At the PET-OMat-S (machine-learned potential) level, CrTi4NbN6 [P-3m1] shows an elastic constant C44 of 157.7 GPa, a Poisson's ratio (Hill average) of 0.275, a longitudinal speed of sound in a polycrystal of 8.505 km/s, a transverse speed of sound in a polycrystal of 4.740 km/s and an elastic Debye temperature of 736.8 K. At the DFT (PBEsol) level, TiN (titanium(III) nitride) [Fm-3m] (keeping the InN lattice) shows an elastic constant C44 of 117.4 GPa and a Poisson's ratio (Hill average) of 0.117. In the lab, unstrained TiN (cubic, Fm-3m) shows a Poisson's ratio of 0.19. At the PET-MAD-S 1.6 (machine-learned potential) level, InGa4AlN6 [P3m1] shows an elastic constant C44 of 80.07 GPa. At the MACE-MPA-0 (machine-learned potential) level, SnGeSi6 [R3m] shows an elastic constant C44 of 34.86 GPa, a Poisson's ratio (Hill average) of 0.286, a Vickers hardness (empirical estimate) of 5.766 GPa, a longitudinal speed of sound in a polycrystal of 6.188 km/s, a transverse speed of sound in a polycrystal of 3.387 km/s and an elastic Debye temperature of 398.6 K.